DFT results

Crystal, Space group, Case, Theory, Result
orthorhombic CaAg₄P₂, Cmmm, -1.6% biaxial strain in the (001) plane, MS-B86bl, average DOS within approximately ±0.2 eV of the Fermi level 0.239 states/eV per atom
orthorhombic ordered LaCo₂Sb₁.₅As₀.₅, Amm2, -, PBEsol+SOC, net spin moment 0.34 μ_B/atom
PbSnO3, Cmcm, -, N12, E_f -1.42 eV per atom
trigonal RuRh₂Ag, P3m1, -, DFT (r2SCAN), minimum optical phonon frequency ω_min at the Γ point (imaginary modes negative) 62.90 cm⁻¹